Computed values

Calculations on CaZn₂PI₃ (Pm) with r²SCAN (remark: without LO-TO splitting) yield a highest-frequency Γ mode without LO–TO splitting of 378 cm-1.